{"compound": "added fluorine atom in amorphous Cu50Ta50", "system": "mean over cells, most stable site half filled in equilibrium with ideal F2 gas", "method": "r2SCAN meta-GGA", "remark": "not checked against measurements; a learned potential made the glass", "log10 gas pressure (bar, 25 °C)": -78.1, "log10 gas pressure (bar, 100 °C)": -60.7, "log10 gas pressure (bar, 400 °C)": -29.9}
{"compound": "fluorine adatom on Al-terminated Al3Ta(110) bearing 8.6 preadsorbed fluorine atoms per square nanometre", "system": "1.4 nm² cell", "method": "optB88-vdW//rev-vdW-DF2", "remark": "the same calculation in rev-vdW-DF2 missed its lab check on clean surfaces; the surface itself rearranges", "adsorption energy E_ads (negative = bound) [eV]": -5.77, "change in E_ads with respect to the pristine surface (positive = less strongly bound) [eV]": -0.18}
{"compound": "OH-terminated α-cristobalite SiO2(101) with 4.9 OH nm⁻² as single silanols", "system": "reaction O-BCl(OH)* + H2O → O-B(OH)2* + HCl (co-reactant's ligand exchange; following O-H* + BCl3 → O-BCl2* + HCl and then O-BCl2* + H2O → O-BCl(OH)* + HCl; the grafted B is bonded to one O of the surface), 1.63 nm² cell", "method": "transition-state theory on HSE06-D3(BJ)//r2SCAN+rVV10 with a ωB97M-V cluster correction", "remark": "r2SCAN+rVV10 missed its lab check on barriers", "log10 reaction rate (s⁻¹ per free site, from the gas, 1 Torr, 100 °C)": 3.6, "log10 reaction rate (s⁻¹ per free site, from the gas, 1 Torr, 200 °C)": 3.1, "log10 reaction rate (s⁻¹ per free site, from the gas, 1 Torr, 300 °C)": 2.8, "log10 reaction rate (s⁻¹ per free site, from the gas, 1 Torr, 400 °C)": 2.6, "base-10 logarithm of the forward reaction rate constant (s⁻¹) from the adsorbed complex at 100 °C": 5.6, "base-10 logarithm of the forward reaction rate constant (s⁻¹) from the adsorbed complex at 200 °C": 7.0}
{"compound": "Ge(100)-(2×1) fully covered by OH–Ge–Ge–H dimers, all oriented the same way within the row", "system": "etch step (*Ge)2(*GeH)Ge(OH) + HF(g) → (*Ge)2(*GeH)GeF + H2O(g) (HF replacing OH), at the Ge that starts bonded to O at 1.80, Ge at 2.44, Ge at 2.45 and Ge at 2.52 Å, whose 1.80 Å bond breaks, 1.28 nm² cell", "method": "r2SCAN+rVV10", "equilibrium length of the product's new Ge-F bond [Å]": 1.77}
{"compound": "α-gallium nitride", "system": "(Cd_Ga–B_Ga) defect complex, in its lowest form at each charge", "method": "HSE06 hybrid DFT", "remark": "not checked against measurements", "lowest principal value of the force dipole tensor at defect charge q = 0 (positive when it dilates the crystal) [eV]": -8.1, "median of the three elastic dipole tensor eigenvalues for the defect with charge 0 (positive when the crystal tends to expand) [eV]": -5.2, "highest principal component of the elastic dipole tensor, P_max (charge state 0, positive for expansion of the host) [eV]": -3.5}
{"compound": "Nb (niobium)", "space_group": "Im-3m, No. 229", "system": "in tension along [111], other stresses relaxed", "method": "r2SCAN meta-GGA", "remark": "past the first instability in r2SCAN", "smallest niobium–niobium separation at maximum stress between atoms that were neighbours at zero strain [Å]": 2.78, "d_max(Nb–Nb) at peak stress over the neighbour pairs of the undeformed lattice [Å]": 3.90}
{"compound": "alpha-Al2O3", "space_group": "R-3c", "system": "Zn on Al's site next to Zr on Al's site, charge +1, spin 1/2, about C1 symmetry, nucleus: O with 3 Al at 1.86 to 2.02 Å, with the most spin", "method": "PBEsol on HSE06 geometries", "¹⁷O isotropic hyperfine coupling constant [MHz]": -22.9, "uniaxial hyperfine constant b of the oxygen-17 nucleus (A∥ = a + 2b) [MHz]": -74.5, "¹⁷O quadrupole coupling constant [MHz]": -7.48, "Voronoi spin population of the atom [electrons]": 0.474}
{"compound": "amorphous In-Ga-Zn oxide (In:Ga:Zn = 3:1:1)", "system": "O atom (bonded to 3 In and 1 Ga; 3.89 Å from the defect) at interstitial H (charge -1; as a hydroxyl; nearest metals In at 2.3 Å, Zn at 2.3 Å, Zn at 2.6 Å, In at 2.7 Å and In at 2.8 Å)", "method": "LAK on r2SCAN geometries", "remark": "such values missed their lab check; a learned potential made the glass; it may ionize in a larger cell; metals trap two of the electrons, and in HSE06 such forms are almost never as stable as charge +1", "¹⁷O quadrupole coupling constant (C_Q) [MHz]": 2.13}
{"compound": "surface reaction Al(CH3)2Cl(ads) → Al(CH3)Cl(ads) + CH3(ads) on Al/Rh-terminated RhAl(110) with preadsorbed Rh at a coverage of 15.8 nm⁻²", "system": "1.01 nm² cell", "method": "harmonic transition-state theory on r2SCAN+rVV10//rev-vdW-DF2", "remark": "the same calculation in rev-vdW-DF2 missed its lab check on clean surfaces' barriers; no saddle, as the path falls straight to the products; may be too fast, as any rise to the separated fragments isn't counted", "log10 of the reactive uptake coefficient per gas-surface collision at T = 300 °C": 0.0}
{"compound": "CH4 adsorbed on β-Si3N4(10-10) with 4.5 NH2 and 4.5 NH per nm²", "system": "coverage 0.76 per nm², intact", "method": "HSE06-D3//r2SCAN+rVV10", "remark": "not checked against measurements", "adsorption energy (negative if bound) [eV]": -0.23}
{"compound": "cyclo[C(CHCH3)CHCHCHCH]* → cyclo[C(CHCH2)CHCHCHCH]* + H* on Rh(100)", "method": "rev-vdW-DF2", "remark": "this method missed its lab check", "E_TS − E_IS, with the adsorbed reactant as initial state [eV]": 0.39, "transition-state energy relative to the gas-phase reactant [eV]": -3.63}
{"compound": "MoP (molybdenum phosphide)", "space_group": "P-6m2, No. 187", "system": "Rh diffusion via vacancies, on Mo's site, paired with a vacancy of Mo", "method": "optB86b-vdW on r2SCAN geometries", "remark": "not checked against measurements", "solute–vacancy binding energy (positive = attractive) [eV]": 0.23}
{"compound": "reaction Zr(CH3CH(CH2)CH3)Cp2Cl* → ZrCp2Cl* + CH3CH(CH2)CH3* on Al-terminated D023-ZrAl3(110)", "method": "rev-vdW-DF2", "remark": "this method puts whole depositions too far uphill", "reaction energy with each species adsorbed separately [eV]": -0.77}
{"compound": "HfSiO4", "space_group": "I41/amd", "system": "Co on Hf's site, charge -2, spin 3/2, about Cs symmetry, nucleus: Si with 4 O at 1.60 to 1.63 Å, 3.49 Å from the atom with the most spin", "method": "DD-PBE0 on HSE06 geometries", "remark": "the isotropic part lacks core polarization", "A_iso(²⁹Si) [MHz]": -2.96, "²⁹Si dipolar hyperfine coupling T (A∥ = a_iso + 2T) [MHz]": -0.52}
{"compound": "4H-silicon carbide", "system": "pair made of a vanadium-on-Si substitution and a S-on-C substitution, 4H polytype, charge +1, spin 1, on the quasi-cubic site of C and the quasi-cubic site of Si, about C3v symmetry, nucleus: C with 3 Si at 1.84 to 1.85 Å and 1 V at 1.98 Å, 1.98 Å from the atom with the most spin, mean of 3 alike", "method": "r2SCAN on HSE06 geometries", "remark": "in a test radical the isotropic part was over 25% off the all-electron value", "isotropic ¹³C hyperfine coupling constant [MHz]": -8.82, "axial component b of the carbon-13 hyperfine tensor (A∥ = a + 2b) [MHz]": 1.73}
{"compound": "H_i in a-In-Sn-Zn-O (In:Sn:Zn = 3:1:2)", "system": "145-atom sample no. 6, Fermi level at the conduction band minimum, against ½H2", "method": "DD-PBE0", "remark": "a learned potential made the glass; the activation energy is too high, to judge by measurements on In-Ga-Zn oxides", "combined formation (lowest) and long-range migration energy, E_f + E_b, in the +1 charge state [eV]": 0.29}
{"compound": "amorphous In-Ga-Zn oxide (In:Ga:Zn = 1:2:1)", "system": "O atom (bonded to 3 Ga and 1 Zn; 2.91 Å from the defect) at interstitial H (charge -1; as H on metal; nearest metals Ga at 1.5 Å, Ga at 2.6 Å, Ga at 2.8 Å, Ga at 3.4 Å and Zn at 3.4 Å)", "method": "HSE06 on r2SCAN geometries", "remark": "such values missed their lab check; a learned potential made the glass; usually not the lowest form at this charge; includes a lasting rearrangement of the glass", "¹⁷O quadrupole coupling constant (C_Q) [MHz]": 3.16}
{"compound": "a-In–Ga–Zn–O with cation ratio In:Ga:Zn = 2:1:2", "system": "Ga atom (bonded to 4 O; 3.69 Å from the defect) at interstitial H (charge +1; as a hydroxyl; nearest metals Ga at 2.4 Å, Zn at 2.4 Å, Ga at 2.9 Å, Zn at 3.0 Å and In at 3.3 Å)", "method": "HSE06 on r2SCAN geometries", "remark": "such values missed their lab check; a learned potential made the glass", "⁷¹Ga QCC (C_Q) [MHz]": -15.5}
{"compound": "(100) ScF3 at the fivefold site", "system": "reaction Sc(C2H5)* + F* + C2H6(g) → Sc(C2H5)2* + HF(g) at a top Sc atom (originally bonded to 5 F), 1.62 nm² cell", "method": "RPBE//r2SCAN+rVV10", "remark": "not checked against measurements; includes a rearrangement of the surface", "ΔE_rxn for the ligand-uptake step [eV]": 3.30}
{"compound": "amorphous Ga-Zn mixed oxide with a molar Ga-to-Zn ratio of 1:2", "system": "Zn atom (bonded to 4 O; 3.23 Å from the defect) at an O vacancy (charge 0; the missing O was bonded to 1 Ga and 3 Zn; nearest metals Ga at 1.4 Å, Zn at 1.6 Å, Zn at 2.2 Å, Zn at 2.3 Å and Zn at 3.2 Å)", "method": "HSE06 on r2SCAN geometries", "remark": "such values missed their lab check; a learned potential made the glass", "nuclear quadrupole coupling constant C_Q of ⁶⁷Zn [MHz]": 14.7}
{"compound": "oxo-transfer reaction RuCl4 + N2O → RuOCl4 + N2 in the gas phase", "method": "ωB97X-D3(BJ)", "d(N–O) of the reacting bond in the second reactant [Å]": 1.18, "Mayer bond index for the N-O bond that reacts in the second reactant": 1.74, "partial atomic charge (Hirshfeld) on the reacting nitrogen of the second reactant [e]": 0.22}
{"compound": "bixbyite indium oxide", "system": "(Zn_In–Zn_In) defect complex, charge -1, spin 1/2, on the In site with 6 O at a mean 2.18 Å and the In site with 6 O at a mean 2.19 Å, about C1 symmetry, nucleus: Zn with 6 O at 2.07 to 2.25 Å, part of the defect, 2.07 Å from the atom with the most spin", "method": "PBEsol on HSE06 geometries", "remark": "this charge is never the stable one; the isotropic part lacks core polarization", "isotropic hyperfine coupling constant of ⁶⁷Zn [MHz]": -25.5, "axial hyperfine parameter b(⁶⁷Zn) (where A∥ = a + 2b) [MHz]": 4.78}
{"compound": "fluorinated monoclinic ZrO2(-111), with 18.0 F per nm²", "system": "etch step *ZrF4 + HCl(g) → *ZrF4-Cl + H (on 1 O), where Cl is shared with Zr (HCl splitting its H-Cl bond), at a site with one Zr that starts bonded to O at 1.97, O at 1.99, O at 2.24, F at 2.02, F at 2.07, F at 2.16 and F at 2.36 Å, 1.33 nm² cell", "method": "RPBE//r2SCAN+rVV10", "remark": "not checked against measurements; a lower path may exist; the saddle may be that of another motion; the surface is metastable, as it has a lower form", "E(TS) − E(adsorbed reactants) [eV]": 2.03, "TS energy relative to isolated reactants [eV]": 2.25, "effective barrier (largest energy rise from an earlier to a later state along the pathway) [eV]": 2.26}
{"compound": "reactant-side complex (gas-phase silylation, CuI + SiHCl3 → Cu(SiCl3) + HI)", "system": "singlet", "method": "PBE0-D3(BJ)//ωB97X-D3(BJ)", "remark": "not checked against measurements", "enthalpy relative to the separated reactants at 298 K [kJ mol⁻¹]": -71.5}
{"compound": "NiAl3 (nickel trialuminide)", "space_group": "Pnma, No. 62", "system": "cementite-type structure, axes c < a < b, in tension along [001], other stresses relaxed", "method": "r2SCAN meta-GGA", "remark": "not checked against measurements", "engineering strain corresponding to the ideal tensile strength [%]": 15}
{"compound": "reaction AlH3(N(CH3)3)* → AlH3* + N(CH3)3* on Al-terminated γ-TiAl(110) precovered with 6.6 I per nm²", "system": "1.37 nm² cell", "method": "r2SCAN+rVV10//rev-vdW-DF2", "remark": "the same calculation in rev-vdW-DF2 missed its lab check on clean surfaces' barriers; the layer rearranges into a higher form than its reference, and a lower one may exist; it may split as it lands; the surface itself rearranges; may include a further rebuilding of the surface; no saddle, and the path may rise further; the slab's lower magnetic state isn't used", "maximum energy along the proposed reaction path, relative to the adsorbed reactant [eV]": 1.21}
{"compound": "TiO2(001) (anatase, hydroxylated, terminal OH at 4.7 nm⁻²)", "system": "C atom (bonded to 2 H and 2 C; one of 2 alike) of intact adsorbed trimethyl(pyrrolidino)silane, coverage 0.78 per nm²", "method": "r2SCAN ΔSCF on r2SCAN+rVV10 geometries", "remark": "its lab check passed, but had no case like this; the real surface's full reconstruction is left out; at best metastable, as a reacted form is lower", "binding energy E_b of the carbon 1s level with respect to the vacuum level of the surface without adsorbates (calibrated to one measured line) [eV]": 290.05}
{"compound": "hydrolytic cleavage in water of the silicon–fluorine bond on a halogen-etched silicon surface modeled as a Si(SiH3)3–F cluster", "system": "6 further explicit waters, in pure water, associative path", "method": "PBE0-D3(BJ)/SMD//B3LYP-D4", "remark": "this method missed its lab check", "ΔG(separated reactants → intermediate adduct) at 25 °C [kJ mol⁻¹]": 55.0}
{"compound": "Mg3CdTe4", "space_group": "P-43m", "system": "interstitial Al, an ordered alloy", "method": "r2SCAN+rVV10 with HSE06 band edges", "remark": "a lower state may be missing; an unsure finite-size correction; such peaks were too low in GaN", "E_em (radiative e⁻ capture, initial charge +3) [eV]": 1.12}
{"compound": "rocksalt magnesium oxide", "system": "point defect Cr_Mg, neutral, 4 unpaired electrons, 1e20 defects/cm³", "method": "r2SCAN + T-matrix and Boltzmann transport", "remark": "this method missed its lab check; leaves out scattering by the defect's spin or reorientation", "mean defect-induced phonon scattering rate at 2 THz [ns⁻¹]": 720, "mean defect-induced phonon scattering rate at 3 THz [ns⁻¹]": 180, "mean defect-induced phonon scattering rate at 4 THz [ns⁻¹]": 100, "mean defect-induced phonon scattering rate at 6 THz [ns⁻¹]": 120, "mean defect-induced phonon scattering rate at 8 THz [ns⁻¹]": 73, "mean defect-induced phonon scattering rate at 12 THz [ns⁻¹]": 75}
{"compound": "diamond cubic Si", "space_group": "Fd-3m", "system": "Se on Si's site next to interstitial Ni, charge +1, spin 1/2, about Cs symmetry, nucleus: Si with 3 Si at 2.33 to 2.34 Å and 1 Se at 2.49 Å, with the most spin", "method": "DD-PBE0 on HSE06 geometries", "remark": "probably depends on the cell's size; the isotropic part lacks core polarization", "A_iso(²⁹Si) [MHz]": -25.3, "²⁹Si dipolar hyperfine coupling T (A∥ = a_iso + 2T) [MHz]": -14.6}
{"compound": "an O vacancy with added N near the interface of amorphous Al2O3 on ZnO(11-20)", "system": "0.5 Å into the amorphous Al2O3 from interface 1", "method": "TASK", "remark": "one site in one model; the glass itself may hold the carrier; includes a wider rearrangement of the stack; the same calculation in HSE06 missed its lab check", "+3/+2 CTL relative to the ZnO VBM [eV]": 0.09, "+2/+1 CTL relative to the ZnO VBM [eV]": 0.15, "+1/0 CTL relative to the ZnO VBM [eV]": 0.83}